{"compound": "BaGa2Sn2", "space_group": "I4/mmm", "method": "DFT-r2SCAN", "imaginary part of the interband dielectric function at 3 eV": 15, "imaginary part of the interband dielectric function at 5 eV": 5.0}
{"compound": "VCr2Mn", "space_group": "F-43m", "method": "DFT-r2SCAN", "imaginary part of the interband dielectric function at 0.5 eV": 44, "imaginary part of the interband dielectric function at 0.75 eV": 32, "imaginary part of the interband dielectric function at 1 eV": 28, "imaginary part of the interband dielectric function at 1.25 eV": 24, "imaginary part of the interband dielectric function at 1.5 eV": 25, "imaginary part of the interband dielectric function at 2 eV": 27}
{"compound": "Ni3Cu", "space_group": "P63/mmc", "method": "DFT-r2SCAN", "imaginary part of the interband dielectric function at 0.5 eV": 107, "imaginary part of the interband dielectric function at 0.75 eV": 61, "imaginary part of the interband dielectric function at 1 eV": 37, "imaginary part of the interband dielectric function at 1.25 eV": 32, "imaginary part of the interband dielectric function at 1.5 eV": 25, "imaginary part of the interband dielectric function at 2 eV": 19}
{"compound": "Sc2RhSi2", "space_group": "C2/m", "method": "DFT-r2SCAN", "imaginary part of the interband dielectric function at 3 eV": 13, "imaginary part of the interband dielectric function at 5 eV": 9.6}
{"compound": "Ba4AuN", "space_group": "Cmcm", "method": "DFT-r2SCAN", "imaginary part of the interband dielectric function at 0.5 eV": 39, "imaginary part of the interband dielectric function at 0.75 eV": 23, "imaginary part of the interband dielectric function at 1 eV": 14, "imaginary part of the interband dielectric function at 1.25 eV": 10, "imaginary part of the interband dielectric function at 1.5 eV": 7.0, "imaginary part of the interband dielectric function at 2 eV": 4.1}
{"compound": "YNi2Ge", "space_group": "R-3m", "method": "DFT-r2SCAN", "imaginary part of the interband dielectric function at 0.5 eV": 52, "imaginary part of the interband dielectric function at 0.75 eV": 24, "imaginary part of the interband dielectric function at 1 eV": 12, "imaginary part of the interband dielectric function at 1.25 eV": 11, "imaginary part of the interband dielectric function at 1.5 eV": 15, "imaginary part of the interband dielectric function at 2 eV": 13}
{"compound": "Ga3Al2", "space_group": "P-1", "method": "DFT-r2SCAN", "imaginary part of the interband dielectric function at 0.5 eV": 282, "imaginary part of the interband dielectric function at 0.75 eV": 138, "imaginary part of the interband dielectric function at 1 eV": 99, "imaginary part of the interband dielectric function at 1.25 eV": 63, "imaginary part of the interband dielectric function at 1.5 eV": 39, "imaginary part of the interband dielectric function at 2 eV": 18}
{"compound": "Mg2Ir5InSi2", "space_group": "P4/mbm", "method": "DFT-r2SCAN", "imaginary part of the interband dielectric function at 3 eV": 11, "imaginary part of the interband dielectric function at 5 eV": 6.6}
{"compound": "MoCr3Ga2C2", "space_group": "P3m1", "method": "DFT-r2SCAN", "imaginary part of the interband dielectric function at 3 eV": 15, "imaginary part of the interband dielectric function at 5 eV": 14}
{"compound": "Hf4C2AsTe", "space_group": "P-6m2", "method": "DFT-r2SCAN", "imaginary part of the interband dielectric function at 3 eV": 9.2, "imaginary part of the interband dielectric function at 5 eV": 10}
{"compound": "Ta2PtSe4S2", "space_group": "C2/m", "method": "r2SCAN+rVV10", "imaginary part of the interband dielectric function at 0.5 eV": 5.8, "imaginary part of the interband dielectric function at 0.75 eV": 5.9, "imaginary part of the interband dielectric function at 1 eV": 3.1, "imaginary part of the interband dielectric function at 1.25 eV": 2.7, "imaginary part of the interband dielectric function at 1.5 eV": 4.5, "imaginary part of the interband dielectric function at 2 eV": 4.8}
{"compound": "MnP-type WP", "space_group": "Pnma", "method": "DFT-r2SCAN", "imaginary part of the interband dielectric function at 0.5 eV": 39, "imaginary part of the interband dielectric function at 0.75 eV": 35, "imaginary part of the interband dielectric function at 1 eV": 36, "imaginary part of the interband dielectric function at 1.25 eV": 31, "imaginary part of the interband dielectric function at 1.5 eV": 26, "imaginary part of the interband dielectric function at 2 eV": 26}